ScZn$_{2}$Al (P4/mmm) | optB86b-vdW | ΔE$_{f}$ -0.36 eV atom⁻¹
Hf2ZrSe5S (Cm) | DFT (PBEsol) | ΔE$_{f}$ -1.29 eV atom⁻¹
ScPt2Sn (P63/mmc) | DFT (PBEsol) | ΔE$_{f}$ -0.96 eV atom⁻¹
Pd$_{4}$Zn$_{2}$AgSn (P4/mmm) | r2SCAN meta-GGA | ΔE$_{f}$ -0.42 eV atom⁻¹
La$_{2}$Ge$_{2}$Se (R-3m) | r2SCAN meta-GGA | ΔE$_{f}$ -1.38 eV atom⁻¹
SrLaAgSe$_{3}$ (Cmcm) | HSE06 hybrid DFT | ΔE$_{f}$ -1.76 eV atom⁻¹
TaMoN$_{2}$ (Pmm2) | r2SCAN meta-GGA | ΔE$_{f}$ -0.88 eV atom⁻¹
ZrTiBSe (R3m) | AM05 | ΔE$_{f}$ -0.98 eV atom⁻¹
Y$_{2}$Au$_{3}$Zn (R-3m) | N12 | ΔE$_{f}$ -0.51 eV atom⁻¹
TaRu2Ti (Fm-3m) | r2SCAN meta-GGA | ΔE$_{f}$ -0.61 eV atom⁻¹
KRbLi2ZrTe4 (P2) | rSCAN (remark: doubtful: it includes the strain energy of another functional's geometry) | ΔE$_{f}$ -1.19 eV atom⁻¹
V$_{2}$Al$_{3}$Zn$_{3}$ (C222) | AM05 (remark: doubtful: it includes the strain energy of another functional's geometry) | ΔE$_{f}$ -0.08 eV atom⁻¹
CaLuS$_{2}$ (P4/mmm) | DFT (PBEsol) | ΔE$_{f}$ -2.07 eV atom⁻¹
HfWCu4 (F-43m) | DFT (PBEsol) | ΔE$_{f}$ 0.14 eV atom⁻¹
TaIrGa$_{5}$ (P4/mmm) | HSE06 hybrid DFT | ΔE$_{f}$ -0.26 eV atom⁻¹
In$_{5}$As$_{2}$Sb$_{3}$ (R3m) | r2SCAN meta-GGA | ΔE$_{f}$ -0.28 eV atom⁻¹
Ba2SrNa (P4mm) | optB88-vdW | ΔE$_{f}$ 0.03 eV atom⁻¹
LaRhTe (F-43m) | DFT (PBEsol) | ΔE$_{f}$ -1.11 eV atom⁻¹
InGaAlSb$_{3}$ (P3m1) | r2SCAN meta-GGA | ΔE$_{f}$ -0.23 eV atom⁻¹
Lu3Zn2Ga (P4/mmm) | DFT (PBEsol) | ΔE$_{f}$ -0.42 eV atom⁻¹
BaSrSTe (R3m) | r2SCAN meta-GGA | ΔE$_{f}$ -2.23 eV atom⁻¹
LaGa$_{6}$ (P4/mmm) | DFT (PBEsol) | ΔE$_{f}$ -0.38 eV atom⁻¹
SrCdSSe (R3m) | RPA@r²SCAN | ΔE$_{f}$ -1.54 eV atom⁻¹
CaLa$_{2}$O$_{4}$ (Fd-3m) | DFT-LDA (remark: doubtful: it includes the strain energy of another functional's geometry) | ΔE$_{f}$ -3.44 eV atom⁻¹